Simulation summary

[WC] hafnium titanium gallium antimonide HfTiGa₂Sb₂ (Imma) (remark: doubtful: it includes the strain energy of another functional's geometry): energy of mixing from TiGaSb and HfGaSb in the P4/nmm structure = 14.64 meV/atom